Relaxed structures from a DFT study of one NH3 molecule in borosilicate glass with four B to 15 Si (modelled as Si30B8O72)

They can include metastable forms, forms that only their symmetry keeps from distorting, and reference structures, such as a clean host or a free molecule. Many lattices were held, and may come from another functional. Learned potentials proposed many of the starting structures, and made any amorphous part.

A cell of the film with one added NH3 (8 B, 3 H, 1 N, 72 O and 30 Si atoms), relaxed in r2SCAN+rVV10:
114
Lattice="11.9836 0.0909 0.2505 0.0905 11.5842 0.0179 0.25 0.0179 11.8101" pbc="T T T"
Si 0.562 1.754 0.026
Si 1.121 10.348 0.051
Si 3.314 8.166 0.157
O 2.473 9.5 0.378
O 8.996 2.816 0.544
O 10.994 1.565 0.609
O 6.949 7.967 0.733
O 11.597 9.942 0.81
O 9.228 11.043 1.117
B 10.073 2.352 1.238
B 10.279 6.014 1.224
Si 8.486 8.004 1.171
O 1.28 2.437 1.3
O 9.021 6.518 1.486
O 3.251 7.26 1.508
N 1.303 10.922 1.953
H 2.17 11.438 2.105
O 11.068 5.654 2.261
H 0.516 11.482 2.283
O 10.289 2.686 2.532
O 8.662 8.899 2.527
O 3.536 2.661 2.553
H 1.354 10.1 2.557
Si 8.923 10.502 2.63
Si 1.932 2.861 2.691
O 5.84 3.825 3.014
O 1.616 4.417 3.037
Si 3.436 7.445 3.097
O 5.565 1.186 3.348
O 7.633 11.194 3.258
Si 4.864 2.614 3.464
B 7.023 4.275 3.549
O 3.11 8.983 3.525
B 10.813 5.766 3.608
O 4.949 7.1 3.572
O 10.191 10.845 3.567
O 8.061 3.408 3.697
O 1.355 1.917 3.871
Si 9.66 3.274 3.895
O 2.388 6.497 3.872
B 2.162 5.167 4.045
O 7.108 5.57 3.981
Si 6.343 11.542 4.131
O 11.084 6.936 4.248
O 5.306 10.296 4.184
O 10.336 4.688 4.301
O 2.97 11.452 4.441
Si 3.756 10.039 4.566
Si 5.897 6.404 4.685
O 0.382 11.226 4.651
Si 1.522 0.655 4.851
O 10.012 2.181 5.011
O 4.482 2.845 5.022
Si 10.857 10.773 5.038
O 2.52 4.566 5.225
O 10.936 9.251 5.512
O 6.665 0.319 5.648
O 5.011 5.388 5.573
O 6.555 7.499 5.66
Si 10.724 7.664 5.651
Si 3.98 4.169 5.805
O 9.172 7.396 6.013
O 9.96 0.095 6.104
B 9.707 1.444 6.111
O 3.608 9.461 6.068
O 1.573 1.127 6.378
O 7.82 9.653 6.418
Si 7.794 8.041 6.544
O 11.72 7.124 6.8
Si 6.96 10.917 6.955
O 9.178 2.049 7.204
O 3.907 3.783 7.346
Si 4.016 9.936 7.574
O 5.55 10.424 7.555
Si 1.713 0.572 7.895
O 3.069 11.161 8.018
O 7.639 0.12 8.117
O 7.622 7.706 8.108
O 0.427 11.372 8.281
Si 8.179 1.611 8.4
O 6.93 2.658 8.403
O 1.644 7.284 8.381
Si 12.048 7.432 8.356
O 3.925 6.08 8.615
O 3.86 8.701 8.584
O 6.99 5.278 8.746
O 11.511 8.929 8.688
O 2.01 1.873 8.781
Si 3.785 4.487 8.788
Si 3.084 7.379 9.09
O 11.331 6.266 9.214
Si 7.497 6.694 9.345
Si 6.552 3.868 9.414
O 2.362 4.125 9.448
Si 11.951 10.255 9.524
B 1.733 2.925 9.593
O 4.972 3.898 9.723
O 8.917 1.741 9.845
O 9.95 4.13 10.114
O 8.896 6.521 10.132
Si 10.288 5.711 10.295
O 1.183 9.798 10.262
O 6.415 7.287 10.382
O 10.653 10.729 10.416
O 0.85 2.815 10.618
O 3.013 7.338 10.706
Si 8.919 3.068 10.789
O 7.404 3.669 10.781
O 1.49 0.378 11.431
B 6.263 7.96 11.557
O 10.961 5.872 11.759
O 5.102 8.628 11.776
O 9.644 8.722 11.826
Si 10.407 10.159 11.913

A cell of the film with one added NH3 (8 B, 3 H, 1 N, 72 O and 30 Si atoms), relaxed in r2SCAN+rVV10:
114
Lattice="11.9836 0.0909 0.2505 0.0905 11.5842 0.0179 0.25 0.0179 11.8101" pbc="T T T"
Si 3.211 8.171 0.22
O 9.109 8.751 0.23
Si 0.482 1.544 0.322
O 10.356 5.869 0.334
Si 0.935 10.152 0.26
Si 10.03 10.083 0.354
O 10.859 1.687 0.631
O 8.786 2.765 0.719
O 6.615 7.951 0.695
O 1.036 0.079 0.78
O 2.2 9.306 0.759
O 11.476 9.672 1.004
O 1.167 2.618 1.311
Si 8.086 8.086 1.314
B 9.905 2.306 1.37
O 3.519 7.153 1.444
O 9.237 11.065 1.393
B 9.844 6.008 1.582
O 8.656 6.662 1.808
O 3.507 2.805 2.473
O 10.514 5.439 2.607
O 8.013 9.076 2.6
O 10.107 2.485 2.695
Si 1.89 2.912 2.709
Si 8.736 10.507 2.852
Si 3.577 7.38 3.05
O 5.813 3.898 3.138
O 1.506 4.429 3.135
O 3.328 8.945 3.361
O 5.441 1.291 3.471
Si 4.751 2.732 3.507
O 7.717 11.52 3.558
O 2.386 6.542 3.731
O 5.021 6.955 3.66
B 6.98 4.203 3.802
O 10.022 10.295 3.774
O 1.464 1.864 3.854
O 7.937 3.249 3.944
B 10.602 5.456 3.968
Si 9.523 2.981 4.113
B 2.063 5.266 4.063
O 5.404 10.351 4.142
O 0.387 11.136 4.196
Si 6.197 0.115 4.259
O 7.113 5.439 4.367
Si 3.869 9.958 4.482
O 2.996 11.317 4.502
O 11.072 6.561 4.61
Si 1.494 0.499 4.701
O 10.282 4.315 4.652
Si 5.872 6.358 4.905
O 4.231 3.002 5.013
Si 11.054 10.477 4.986
O 9.815 1.77 5.115
O 2.352 4.806 5.319
O 11.483 9.017 5.522
O 6.389 0.436 5.846
O 4.888 5.447 5.812
O 6.525 7.511 5.821
Si 10.748 7.604 5.797
O 9.148 7.849 5.806
Si 3.767 4.279 5.897
O 3.824 9.198 5.916
B 9.828 1.018 6.246
O 10.362 11.312 6.204
O 1.282 0.835 6.262
Si 7.78 8.185 6.582
O 7.542 9.781 6.629
O 11.302 7.037 7.198
Si 6.649 11.024 7.151
O 9.402 1.546 7.423
O 3.579 3.774 7.386
Si 3.864 9.657 7.473
O 5.227 10.51 7.724
O 2.571 10.565 7.747
Si 1.538 0.304 7.772
O 7.942 7.667 8.098
O 7.304 0.245 8.326
O 7.287 2.888 8.28
O 1.516 7.178 8.426
O 3.843 8.374 8.447
Si 8.225 1.57 8.506
O 2.277 1.434 8.607
O 12.173 11.482 8.638
Si 11.895 7.396 8.653
O 6.837 5.438 8.836
Si 3.654 4.204 8.934
O 3.69 5.809 9.006
O 11.487 8.918 9.036
Si 2.95 7.224 9.159
Si 6.627 3.924 9.343
Si 7.49 6.814 9.376
O 5.062 3.624 9.523
O 11.291 6.314 9.684
Si 11.832 10.343 9.72
O 2.492 3.524 9.783
B 2.237 2.113 9.86
O 8.841 1.702 10.009
H 4.43 1.684 10.202
O 6.387 7.671 10.191
O 8.745 6.489 10.334
O 9.908 4.117 10.364
O 1.161 10.116 10.44
O 1.082 1.815 10.61
Si 10.139 5.708 10.612
N 3.571 1.471 10.717
O 10.571 10.724 10.695
H 3.497 0.459 10.827
O 7.343 3.693 10.785
O 2.782 7.474 10.753
Si 8.83 3.04 10.94
B 6.069 8.157 11.419
H 3.673 1.893 11.645
O 4.88 8.829 11.574

A cell of the film with one added NH3 (8 B, 3 H, 1 N, 72 O and 30 Si atoms), relaxed in r2SCAN+rVV10:
114
Lattice="11.3768 0.2237 0.1267 0.2234 11.6565 -0.1698 0.1243 -0.1699 11.7415" pbc="T T T"
O 10.687 2.84 0.167
Si 9.286 6.753 0.44
H 2.15 10.635 0.368
O 10.154 5.396 0.477
Si 6.498 5.677 0.484
O 5.567 2.423 0.632
Si 11.294 4.268 0.654
O 3.478 4.097 0.826
O 10.799 10.895 0.867
O 7.804 6.449 1.011
H 3.59 10.053 0.964
Si 6.401 1.142 1.198
N 2.599 10.196 1.18
H 2.178 9.274 1.311
O 9.952 7.867 1.401
Si 4.817 3.565 1.536
O 7.871 1.613 1.664
O 5.832 4.818 1.684
O 0.407 3.871 2.065
O 2.951 0.675 2.448
O 5.612 0.52 2.472
B 2.434 11.116 2.537
Si 10.95 11.116 2.479
O 1.04 11.387 2.704
O 4.428 2.832 2.917
Si 9.75 8.396 2.917
O 9.558 3.125 3.05
Si 4.298 1.207 3.136
Si 8.657 1.784 3.072
O 10.712 9.657 3.146
O 9.601 0.48 3.225
O 8.211 8.87 3.165
Si 11.025 3.61 3.538
O 3.078 10.314 3.551
O 10.11 7.206 3.942
O 0.381 2.183 4.194
O 6.783 6.936 4.233
O 7.602 1.995 4.3
O 6.799 4.275 4.436
Si 7.326 8.454 4.449
O 10.93 4.83 4.578
O 4.329 1.013 4.743
O 6.114 9.485 4.692
B 2.745 9.996 4.815
B 7.051 3.045 4.991
Si 10.129 6.115 5.124
Si 7.078 5.679 5.216
O 1.454 9.752 5.197
B 3.352 1.61 5.48
Si 0.629 1.488 5.629
O 8.656 5.635 5.587
O 2.167 0.961 5.678
O 8.28 8.412 5.774
O 3.7 9.818 5.786
O 3.507 2.896 5.932
O 11.101 0.4 6.055
Si 5.264 9.719 6.063
O 6.742 2.908 6.32
Si 0.413 10.345 6.253
O 10.905 6.694 6.415
O 10.566 9.54 6.436
O 6.192 5.9 6.558
O 0.365 2.597 6.779
O 5.781 11.058 6.82
Si 9.073 9.22 6.919
O 5.57 8.45 7.046
O 3.656 6.698 7.082
O 8.375 10.652 7.112
B 3.834 3.187 7.215
O 9.141 2.809 7.329
B 2.979 5.56 7.41
Si 5.248 6.906 7.407
O 1.639 5.536 7.551
Si 7.565 2.636 7.671
O 3.718 4.442 7.688
Si 11.476 6.157 7.831
O 1.008 10.463 7.76
Si 7.071 11.298 7.771
Si 10.581 3.229 7.945
O 4.278 2.175 8.033
O 7.182 1.179 8.22
O 10.645 4.819 8.244
O 9.03 8.386 8.31
O 7.157 3.682 8.845
O 2.315 0.69 8.93
O 5.451 6.648 8.997
O 11.298 7.301 8.97
Si 1.939 10.873 8.991
O 3.177 9.853 9.184
O 6.781 10.583 9.192
O 10.808 2.424 9.323
Si 3.601 1.567 9.363
Si 10.011 8.103 9.57
O 4.683 0.653 10.123
B 7.567 3.655 10.149
B 3.904 9.2 10.127
O 3.073 2.742 10.307
O 10.404 9.5 10.285
O 3.534 5.344 10.361
Si 4.563 6.586 10.353
O 3.618 7.904 10.408
O 1.095 10.844 10.39
Si 5.847 11.079 10.399
O 8.502 2.751 10.583
Si 9.964 2.08 10.66
O 9.3 7.156 10.671
O 9.812 0.474 10.764
O 4.901 9.827 10.842
O 7.017 4.542 11.003
Si 10.926 10.844 11.008
Si 2.878 4.093 11.141
O 1.303 4.341 11.373
O 5.53 6.558 11.646
O 6.807 11.511 11.615

A cell of the film with one added NH3 (8 B, 3 H, 1 N, 72 O and 30 Si atoms), relaxed in r2SCAN+rVV10:
114
Lattice="11.3768 0.2237 0.1267 0.2234 11.6565 -0.1698 0.1243 -0.1699 11.7415" pbc="T T T"
O 10.653 2.82 0.166
Si 9.294 6.744 0.435
O 10.152 5.382 0.494
Si 6.491 5.696 0.465
O 5.555 2.431 0.637
Si 11.281 4.239 0.649
O 10.712 10.898 0.825
O 3.462 4.104 0.859
O 7.805 6.452 0.994
Si 6.386 1.144 1.196
O 9.956 7.861 1.395
Si 4.823 3.582 1.539
O 7.852 1.621 1.672
O 5.831 4.842 1.675
O 0.41 3.835 2.056
Si 10.927 11.116 2.413
O 5.584 0.532 2.472
O 1.039 11.411 2.54
O 2.913 0.767 2.584
B 2.373 11.345 2.837
O 4.467 2.872 2.943
Si 9.769 8.402 2.906
Si 8.651 1.789 3.069
O 9.544 3.137 3.057
O 10.723 9.674 3.121
O 9.61 0.492 3.207
Si 4.335 1.256 3.191
O 8.227 8.852 3.171
Si 11.023 3.594 3.532
O 2.982 10.322 3.471
H 2.283 7.662 3.664
H 3.921 7.893 3.741
O 10.17 7.222 3.931
O 0.362 2.157 4.188
O 7.598 1.996 4.301
O 6.763 6.947 4.257
N 3.043 8.001 4.255
O 6.81 4.282 4.458
Si 7.339 8.463 4.461
O 10.96 4.829 4.56
O 6.124 9.495 4.69
B 2.767 9.579 4.684
O 4.387 1.067 4.793
B 7.049 3.041 5
Si 10.165 6.12 5.105
H 3.085 7.423 5.104
Si 7.102 5.688 5.23
O 1.438 9.572 5.176
B 3.376 1.631 5.515
O 2.187 0.983 5.627
Si 0.636 1.457 5.619
O 8.687 5.653 5.56
O 3.712 9.883 5.725
O 8.299 8.413 5.773
O 11.161 0.329 5.987
O 3.508 2.908 6.003
Si 5.25 9.749 6.056
Si 0.474 10.278 6.22
O 6.725 2.887 6.323
O 10.953 6.689 6.391
O 10.576 9.534 6.479
O 6.245 5.908 6.592
O 0.35 2.545 6.779
O 5.787 11.065 6.838
Si 9.082 9.214 6.934
O 3.685 6.662 6.962
O 5.562 8.454 7.02
O 8.371 10.637 7.134
O 9.127 2.815 7.311
B 3.869 3.194 7.278
B 3.005 5.547 7.397
Si 5.261 6.915 7.398
O 1.669 5.548 7.54
Si 7.556 2.624 7.672
O 3.748 4.456 7.742
O 1.086 10.45 7.711
Si 11.495 6.15 7.818
Si 7.071 11.287 7.799
Si 10.57 3.214 7.934
O 4.329 2.193 8.091
O 7.197 1.169 8.238
O 10.669 4.807 8.208
O 9.02 8.346 8.304
O 7.148 3.683 8.833
O 2.337 0.703 8.909
O 5.377 6.669 8.992
O 11.306 7.29 8.954
Si 1.941 10.89 8.988
O 3.164 9.873 9.25
O 6.776 10.567 9.215
O 10.774 2.429 9.324
Si 3.619 1.554 9.393
Si 10.016 8.089 9.558
B 7.544 3.664 10.14
O 4.685 0.627 10.15
B 3.87 9.208 10.203
O 10.393 9.497 10.249
O 3.094 2.726 10.345
O 1.029 10.912 10.33
O 3.52 5.339 10.39
Si 4.521 6.606 10.373
O 3.565 7.905 10.45
Si 5.836 11.044 10.43
O 8.473 2.767 10.593
O 9.742 0.471 10.738
Si 9.925 2.072 10.655
O 9.323 7.134 10.664
O 4.907 9.795 10.881
O 6.983 4.559 10.979
Si 10.894 10.855 10.966
Si 2.874 4.081 11.162
O 1.291 4.308 11.369
O 5.523 6.58 11.641
O 6.807 11.505 11.63

A cell of the film with one added NH3 (8 B, 3 H, 1 N, 72 O and 30 Si atoms), relaxed in r2SCAN+rVV10:
114
Lattice="11.3768 0.2237 0.1267 0.2234 11.6565 -0.1698 0.1243 -0.1699 11.7415" pbc="T T T"
O 10.686 2.829 0.182
O 10.132 5.379 0.486
Si 6.486 5.701 0.471
Si 9.275 6.745 0.451
O 5.583 2.428 0.641
Si 11.284 4.263 0.661
O 10.668 10.883 0.845
O 3.447 4.046 0.867
O 7.796 6.446 1.032
Si 6.411 1.129 1.17
O 9.972 7.842 1.409
Si 4.824 3.566 1.534
O 7.877 1.583 1.673
O 5.807 4.84 1.671
O 0.394 3.856 2.08
O 5.596 0.5 2.432
Si 10.912 11.087 2.424
O 2.921 0.733 2.511
O 1.038 11.388 2.511
B 2.36 11.356 2.796
O 4.469 2.837 2.943
Si 9.789 8.375 2.922
Si 4.344 1.214 3.147
Si 8.65 1.761 3.084
O 9.551 3.106 3.098
O 10.743 9.651 3.145
O 9.62 0.472 3.245
O 8.251 8.846 3.17
O 2.977 10.378 3.544
Si 11.024 3.585 3.552
O 10.173 7.188 3.947
O 0.412 2.163 4.206
O 6.799 6.92 4.233
O 7.578 1.979 4.294
O 6.799 4.272 4.447
Si 7.349 8.437 4.444
O 10.984 4.809 4.604
O 4.35 0.939 4.737
O 6.149 9.484 4.681
B 2.719 9.966 4.826
H 3.345 4.821 4.886
B 7.055 3.04 4.997
H 2.314 6.125 4.958
Si 10.164 6.106 5.14
Si 7.104 5.675 5.232
O 1.444 9.71 5.228
H 1.76 4.604 5.283
N 2.558 5.234 5.393
B 3.381 1.529 5.495
O 8.693 5.606 5.566
O 2.173 0.903 5.654
Si 0.639 1.464 5.652
O 3.724 9.765 5.716
O 8.309 8.378 5.762
O 3.552 2.801 5.94
O 11.111 0.374 6.051
Si 5.287 9.703 6.05
O 6.769 2.903 6.327
Si 0.405 10.322 6.291
O 10.958 6.678 6.417
O 10.549 9.533 6.482
O 6.253 5.908 6.584
O 0.396 2.587 6.788
O 5.749 11.072 6.796
O 3.713 6.741 6.898
Si 9.043 9.204 6.932
B 2.935 5.545 6.989
O 5.62 8.46 7.042
O 8.326 10.63 7.085
B 3.858 3.202 7.223
O 9.169 2.807 7.338
Si 5.236 6.909 7.383
O 3.711 4.476 7.568
Si 7.588 2.632 7.68
O 1.697 5.678 7.672
O 1.022 10.464 7.772
Si 7.037 11.297 7.763
Si 11.525 6.183 7.87
Si 10.607 3.238 7.96
O 4.292 2.227 8.091
O 7.193 1.171 8.212
O 10.69 4.824 8.242
O 8.967 8.374 8.319
O 7.177 3.686 8.842
O 2.32 0.689 8.909
O 5.4 6.655 8.976
O 11.243 7.324 8.985
Si 1.924 10.886 9.031
O 6.734 10.579 9.175
O 10.825 2.429 9.336
O 3.14 9.859 9.252
Si 3.589 1.572 9.385
Si 9.957 8.109 9.578
O 4.668 0.653 10.143
B 7.574 3.675 10.15
B 3.866 9.195 10.197
O 3.026 2.715 10.349
Si 4.536 6.589 10.345
O 10.339 9.522 10.259
O 3.564 5.306 10.405
O 3.583 7.891 10.437
O 1.026 10.896 10.382
Si 5.814 11.059 10.403
O 8.515 2.784 10.593
Si 9.963 2.087 10.664
O 9.265 7.16 10.692
O 9.757 0.491 10.754
O 4.89 9.813 10.872
O 7.011 4.553 11.001
Si 10.875 10.856 10.987
Si 2.868 4.081 11.166
O 1.296 4.353 11.403
O 5.541 6.583 11.619
O 6.819 11.512 11.584

A cell of the film with one added NH3 (8 B, 3 H, 1 N, 72 O and 30 Si atoms), relaxed in r2SCAN+rVV10:
114
Lattice="11.3768 0.2237 0.1267 0.2234 11.6565 -0.1698 0.1243 -0.1699 11.7415" pbc="T T T"
Si 9.289 6.731 0.337
O 10.138 5.363 0.384
Si 6.48 5.7 0.357
H 1.738 8.05 0.412
O 5.567 2.419 0.531
Si 11.271 4.222 0.537
O 3.463 4.072 0.725
O 10.627 10.891 0.738
O 7.795 6.452 0.891
Si 6.372 1.113 1.081
N 2.115 8.746 1.053
H 3.105 8.53 1.162
O 9.969 7.829 1.307
Si 4.821 3.573 1.419
O 7.845 1.552 1.57
O 5.822 4.834 1.559
O 0.387 3.803 1.946
H 1.683 8.581 1.961
Si 10.9 11.087 2.314
O 5.554 0.509 2.353
O 2.889 0.764 2.4
O 1.004 11.428 2.422
B 2.331 11.379 2.671
O 4.452 2.86 2.822
Si 9.783 8.378 2.815
O 9.527 3.082 2.947
Si 4.303 1.247 3.05
Si 8.63 1.738 2.974
O 10.76 9.638 3.023
O 9.585 0.441 3.147
O 8.251 8.869 3.068
Si 10.997 3.569 3.422
O 2.962 10.413 3.432
O 10.139 7.202 3.856
O 0.349 2.143 4.092
O 6.808 6.914 4.097
O 7.57 1.958 4.196
O 6.815 4.254 4.32
Si 7.343 8.433 4.33
O 10.915 4.799 4.449
O 4.302 1.027 4.649
O 6.122 9.459 4.562
B 2.698 9.993 4.708
B 7.033 3.021 4.881
Si 10.139 6.09 5.02
Si 7.085 5.664 5.095
O 1.425 9.744 5.11
B 3.316 1.61 5.391
Si 0.587 1.479 5.543
O 8.661 5.624 5.482
O 2.13 0.948 5.556
O 3.701 9.774 5.598
O 8.266 8.383 5.673
O 3.457 2.887 5.857
Si 5.261 9.688 5.926
O 11.073 0.381 5.955
O 6.698 2.884 6.203
Si 0.379 10.331 6.176
O 10.928 6.648 6.309
O 10.538 9.52 6.339
O 6.178 5.887 6.422
O 0.32 2.59 6.68
O 5.756 11.029 6.69
Si 9.047 9.189 6.827
O 5.543 8.424 6.914
O 3.635 6.67 6.963
O 8.339 10.613 7.03
B 3.83 3.171 7.134
O 9.092 2.815 7.217
B 2.974 5.531 7.319
Si 5.23 6.879 7.286
O 1.636 5.481 7.478
Si 7.516 2.615 7.559
O 3.735 4.428 7.601
Si 11.475 6.125 7.74
O 0.981 10.458 7.667
Si 7.028 11.267 7.673
Si 10.531 3.216 7.848
O 4.281 2.154 7.936
O 7.151 1.151 8.102
O 10.622 4.803 8.16
O 9.016 8.338 8.205
O 7.094 3.661 8.726
O 2.292 0.695 8.786
O 5.44 6.615 8.872
O 11.301 7.286 8.86
Si 1.87 10.908 8.927
O 6.714 10.553 9.085
O 10.745 2.384 9.208
O 3.068 9.868 9.176
Si 3.582 1.544 9.259
Si 10.012 8.085 9.461
O 4.644 0.622 10.028
B 7.515 3.663 10.027
B 3.819 9.192 10.084
O 10.39 9.495 10.148
O 3.062 2.726 10.198
Si 4.547 6.577 10.229
O 3.53 5.321 10.264
O 3.579 7.866 10.25
O 0.969 10.981 10.267
Si 5.785 11.03 10.31
Si 9.894 2.057 10.546
O 8.453 2.773 10.475
O 9.672 0.461 10.648
O 9.32 7.135 10.571
O 4.854 9.785 10.763
O 6.972 4.569 10.865
Si 10.844 10.86 10.884
Si 2.866 4.072 11.036
O 1.285 4.303 11.267
O 5.513 6.582 11.527
O 6.768 11.482 11.506
O 10.764 2.638 11.785

A cell of the film with one added NH3 (8 B, 3 H, 1 N, 72 O and 30 Si atoms), relaxed in r2SCAN+rVV10:
114
Lattice="11.3768 0.2237 0.1267 0.2234 11.6565 -0.1698 0.1243 -0.1699 11.7415" pbc="T T T"
O 6.839 11.773 -0.087
O 10.702 2.841 0.227
O 10.148 5.412 0.422
Si 9.237 6.737 0.497
Si 6.533 5.622 0.572
O 5.534 2.447 0.7
Si 11.291 4.295 0.656
O 3.445 4.143 0.916
O 10.692 10.813 0.85
Si 6.436 1.206 1.243
O 7.818 6.376 1.177
O 9.948 7.858 1.419
Si 4.78 3.578 1.605
O 7.868 1.74 1.745
O 5.812 4.81 1.769
O 0.391 3.966 2.079
Si 10.918 11.085 2.423
O 5.637 0.54 2.501
O 1.058 11.336 2.525
O 2.959 0.649 2.556
B 2.372 11.299 2.847
Si 9.742 8.396 2.931
O 4.396 2.827 2.984
Si 8.697 1.829 3.126
O 9.577 3.182 3.134
O 9.655 0.527 3.185
Si 4.346 1.206 3.202
O 8.191 8.844 3.166
O 10.677 9.678 3.186
Si 11.055 3.675 3.561
O 2.956 10.327 3.631
O 10.123 7.214 3.961
O 0.454 2.231 4.154
O 6.795 6.924 4.312
O 7.677 1.971 4.397
O 6.864 4.248 4.462
Si 7.339 8.447 4.478
O 10.979 4.863 4.642
O 6.109 9.456 4.746
O 4.35 0.986 4.803
B 2.656 9.898 4.891
B 7.105 3.032 5.057
Si 10.148 6.144 5.161
Si 7.106 5.649 5.261
O 1.375 9.691 5.304
B 3.347 1.576 5.522
O 2.144 0.927 5.623
Si 0.613 1.491 5.581
O 8.685 5.646 5.638
O 8.361 8.461 5.752
O 3.648 9.618 5.791
O 11.039 0.407 5.856
O 3.485 2.843 6.015
Si 5.223 9.612 6.103
Si 0.374 10.468 6.306
O 6.766 2.933 6.379
O 10.917 6.743 6.455
O 6.197 5.802 6.599
O 10.562 9.645 6.734
O 0.328 2.542 6.77
O 5.65 10.955 6.897
Si 9.018 9.259 6.987
O 5.538 8.329 7.055
O 8.253 10.659 7.123
O 3.65 6.547 7.179
B 3.699 3.057 7.346
O 9.12 2.626 7.432
Si 5.25 6.788 7.461
B 2.895 5.468 7.561
Si 7.528 2.585 7.748
O 1.559 5.606 7.74
H 2.378 8.525 7.665
O 1.101 10.931 7.66
Si 6.945 11.264 7.826
O 3.52 4.296 7.856
Si 11.36 6.113 7.881
Si 10.556 3.152 7.96
O 4.089 2.004 8.116
O 10.526 4.759 8.142
O 7.006 1.158 8.245
H 0.828 8.444 8.222
O 8.852 8.351 8.325
N 1.777 8.709 8.476
O 7.176 3.646 8.932
O 5.483 6.564 9.046
Si 2.01 10.62 9.022
O 11.042 7.184 9.061
H 2.087 8.067 9.21
O 2.243 0.571 9.343
O 3.572 10.072 9.335
O 6.749 10.562 9.263
O 10.887 2.493 9.383
Si 3.54 1.466 9.556
Si 9.775 8.056 9.623
B 7.619 3.588 10.229
O 4.757 0.693 10.284
B 4.119 9.291 10.3
O 10.217 9.457 10.276
O 3.146 2.771 10.406
Si 4.616 6.598 10.422
O 3.753 7.973 10.449
O 1.096 10.457 10.386
O 3.52 5.411 10.452
Si 5.913 11.105 10.532
O 8.546 2.647 10.598
O 9.967 0.443 10.73
Si 10.045 2.048 10.69
O 9.066 7.149 10.753
Si 10.939 10.725 10.988
O 7.123 4.465 11.131
O 5.087 9.824 11.11
Si 2.888 4.122 11.202
O 1.302 4.354 11.378
O 5.612 6.514 11.683

A cell of the film with one added NH3 (8 B, 3 H, 1 N, 72 O and 30 Si atoms), relaxed in r2SCAN+rVV10:
114
Lattice="11.7856 0.0793 0.0335 0.0795 11.3864 0.1625 0.0335 0.163 11.7142" pbc="T T T"
Si 0.332 0.441 0.083
O 5.364 9.29 0.146
Si 5.597 4.116 0.24
O 6.02 0.368 0.535
H 1.72 8.177 0.497
O 9.249 3.156 0.578
O 7.603 7.113 0.841
Si 8.55 8.382 1.23
Si 6.107 10.226 1.225
H 3.15 7.862 1.29
N 2.185 8.175 1.416
O 7.618 9.7 1.374
O 0.694 0.742 1.624
H 2.195 9.144 1.747
B 9.768 3.336 1.827
O 5.759 3.778 1.813
O 1.53 5.86 2.093
O 11.77 7.777 2.306
O 10.543 2.357 2.358
O 1.252 3.243 2.445
O 9.543 4.506 2.491
B 1.336 7.243 2.463
Si 0.295 1.948 2.631
O 5.26 10.103 2.603
O 9.232 8.166 2.666
O 3.582 4.44 3.006
Si 1.972 4.611 2.989
Si 5.064 3.87 3.264
Si 10.592 7.667 3.378
B 10.143 4.868 3.683
O 1.831 7.519 3.777
O 10.37 6.169 3.93
O 4.985 2.423 4
O 0.404 1.296 4.102
Si 5.181 9.542 4.111
O 2.983 0.784 4.22
O 5.943 4.805 4.25
O 6.187 8.279 4.26
O 1.392 10.13 4.287
O 1.539 4.814 4.538
Si 1.504 0.257 4.648
O 10.517 3.923 4.601
O 3.724 9.067 4.579
O 10.903 8.536 4.73
Si 2.137 8.742 4.735
Si 3.926 1.815 5.057
O 5.651 10.688 5.162
O 8.474 8.958 5.349
O 7.53 6.422 5.537
Si 7.194 8.004 5.495
O 3.043 2.981 5.727
Si 6.606 5.09 5.697
Si 1.981 4.174 5.947
Si 9.948 8.834 5.995
O 7.637 3.933 6.14
O 1.426 0.332 6.242
Si 10.844 4.04 6.193
O 1.758 8.341 6.249
O 4.607 1.002 6.291
B 5.017 11.072 6.319
O 0.589 3.577 6.564
O 10.673 5.586 6.623
O 5.418 5.311 6.785
O 10.419 10.149 6.8
O 2.743 5.286 6.85
O 6.561 8.376 6.93
O 9.743 3.114 6.954
B 8.375 3.226 7.054
O 9.854 7.704 7.149
O 4.659 10.172 7.289
B 9.86 6.368 7.362
O 4.131 7.531 7.43
Si 4.087 5.895 7.508
B 1.477 8.495 7.566
Si 5.22 8.705 7.72
Si 1.248 11.317 7.916
O 7.727 2.581 8.068
O 1.328 9.718 8.142
O 11.458 0.448 8.268
Si 10.27 10.815 8.275
O 8.833 11.548 8.324
O 9.102 5.835 8.389
O 1.301 7.405 8.38
O 2.336 0.59 8.64
Si 8.023 1.313 9.028
O 4.1 5.523 9.085
O 5.586 8.768 9.292
O 10.358 9.743 9.486
O 6.619 0.818 9.651
Si 9.816 5.498 9.808
O 11.237 6.242 9.777
O 10.14 3.925 9.927
Si 0.787 7.019 9.869
O 3.413 9.922 10.229
Si 3.019 11.501 10.219
O 8.961 1.63 10.301
O 4.18 1.035 10.457
Si 3.561 5.963 10.545
O 1.942 6.111 10.567
Si 4.626 8.907 10.579
O 0.414 8.329 10.787
Si 5.697 1.336 10.884
Si 9.961 2.699 10.951
O 8.937 6.045 11.024
O 4.077 7.444 10.964
Si 10.9 9.408 10.976
O 1.789 0.324 11.14
O 5.881 2.916 11.123
O 11.381 1.979 11.233
O 6.733 5.358 11.505
O 4.15 4.89 11.608
B 7.772 6.212 11.708
O 9.691 8.739 11.788
O 11.344 10.736 11.786
